{"compound": "BaSrCa2As2O", "space_group": "I4mm", "method": "GGA-PBEsol", "mh* (harmonic average over directions) [m0]": 0.244, "Voigt–Reuss–Hill shear modulus [GPa]": 35.84, "Hill Young's modulus EH [GPa]": 87.57, "C11 [GPa]": 112.4, "C12 [GPa]": 31.46}
{"compound": "MgCd2HgS4", "space_group": "I-42m", "method": "GGA-PBEsol", "formation enthalpy [eV per atom]": -0.72}
{"compound": "SrLaAu2P2", "space_group": "P-3m1", "method": "HSE12s", "calculated bandgap [eV]": 0.00}
{"compound": "RbSrSb", "space_group": "P4/nmm", "method": "r²SCAN", "V/N [Å³/atom]": 46.2}
{"compound": "PbMg2ZnSe4", "space_group": "Pm", "method": "r²SCAN", "min. optical phonon freq. at Γ (imag. as negative) [cm-1]": 29.75}
{"compound": "CsF2", "space_group": "I4/mmm", "system": "+1.8% shear strain between [110] and [001]", "method": "GGA-PBEsol", "min. optical phonon freq. at Γ (imag. as negative) [cm-1]": 109.2}
{"compound": "Ti6MoWCo4", "space_group": "I4/mmm", "method": "SevenNet-0 (machine-learned potential)", "V/N [Å³/atom]": 14.1}
{"compound": "Zr2Pd", "space_group": "I4/mmm", "system": "on the lattice of Ti2Pd", "method": "GGA-PBEsol", "remark": "doubtful", "average DOS within approximately ±0.2 eV of the Fermi level [states/eV per atom]": 0.617, "mean Fermi speed [10⁵ m/s]": 4.541}
{"compound": "Cs2PtCl2Br2", "space_group": "Pmm2", "system": "-3% biaxial strain in the (001) plane", "method": "vdW-DF3-opt2", "V/N [Å³/atom]": 36.2}
{"compound": "ZrTiSe4", "space_group": "P2/m", "system": "-3% biaxial strain in the (100) plane", "method": "rVV10", "longest Zr bond length in the first coordination shell [angstrom]": 2.683, "strain component in the direction normal to (100) [%]": 2.123}
{"compound": "KH2N", "space_group": "P21/m", "method": "GGA-PBEsol", "static dielectric constant ε0": 12.6}
{"compound": "KS", "space_group": "P-6m2", "method": "r²SCAN", "V/N [Å³/atom]": 30.7}
{"compound": "β-SiC", "system": "+2.25% shear strain between [110] and [001]", "method": "PET-MAD-S 1.6 (machine-learned potential)", "E_strain [meV/atom]": 3.807, "shear stress [GPa]": 5.186}
{"compound": "GaAl2N2P", "space_group": "P21", "method": "r²SCAN", "V/N [Å³/atom]": 13.3}
{"compound": "ScZrIr2", "space_group": "C2/m", "method": "HSE", "calculated bandgap [eV]": 0.00}
{"compound": "LaYCu2O6", "space_group": "R32", "method": "rMGGAC", "calculated bandgap [eV]": 0.00}
{"compound": "ScZrRuAu", "space_group": "P4mm", "method": "GGA-PBEsol", "ab-plane ρ × λ [10⁻¹⁶ Ω m²]": 11.14, "c-axis resistivity–mean free path product [10⁻¹⁶ Ω m²]": 8.478, "Voigt-Reuss-Hill Poisson ratio ν_VRH": 0.354, "polycrystalline longitudinal elastic wave velocity vl [km s⁻¹]": 4.526, "transverse acoustic velocity vT in polycrystalline form [km s⁻¹]": 2.149, "Debye temperature (elastic) [K]": 275.6}
{"compound": "1T-MnSe2", "system": "+1.5% biaxial strain in the (0001) plane", "method": "LDA", "calculated bandgap [eV]": 0.00}
{"compound": "PbSnSeTe", "space_group": "Amm2", "system": "+1% biaxial strain in the (010) plane", "method": "HSE", "remark": "doubtful: the k-points may have missed a band edge, or a crossing of bands", "calculated bandgap [eV]": 0.31}
{"compound": "WTaMo4", "space_group": "Cmmm", "method": "GGA-PBEsol", "bulk elastic modulus [GPa]": 278}
{"compound": "W4VC5", "space_group": "P-6m2", "method": "GGA-PBEsol", "remark": "without LO-TO splitting", "ω_max(Γ) [cm-1]": 750}
{"compound": "InBAl3N5", "space_group": "R3m", "method": "r²SCAN", "mh* (harmonic average over directions) [m0]": 0.726}
{"compound": "ScInAl2N4", "space_group": "P-4m2", "method": "LDA", "electron band mass [m0]": 0.28}
{"compound": "CaZnGa2Al", "space_group": "I-4m2", "system": "-1.5% biaxial strain in the (001) plane", "method": "r2SCAN+SOC", "V/N [Å³/atom]": 18.6}
{"compound": "Y3ScC2Te2", "space_group": "P3m1", "method": "LDA", "calculated bandgap [eV]": 0.00}
{"compound": "BaRh2Sn", "space_group": "R-3m", "method": "PET-OMAD-S (machine-learned potential)", "V/N [Å³/atom]": 24.1}
{"compound": "Hf2Zr4BC3", "space_group": "C2", "method": "GGA-PBEsol", "remark": "doubtful: it relaxed to a cell whose proportions differ from the given one's by over 8%", "bulk elastic modulus [GPa]": 165}
{"compound": "Sn7Ge6Pb3", "space_group": "Pm", "method": "HISS", "calculated bandgap [eV]": 0.00}
{"compound": "Cs2ThPbS4", "space_group": "P2/m", "method": "GGA-PBEsol", "V/N [Å³/atom]": 31.0}
{"compound": "PbZnTe2", "space_group": "P-4m2", "method": "MACE-MPA-0 (machine-learned potential)", "V/N [Å³/atom]": 38.1}
{"compound": "SrYGa4", "space_group": "I-4m2", "method": "GGA-PBEsol", "formation enthalpy [eV per atom]": -0.57}
{"compound": "Al7P2As2Sb3", "space_group": "I-4m2", "method": "GW (G0W0 from HSE06)", "calculated bandgap [eV]": 1.69}